CdLi2Pb [Fm-3m] (r2SCAN-relaxed structure) was studied in LAK, where its resistivity–mean free path product, constant-λ approximation equals 12.2 ×10⁻¹⁶ Ω m².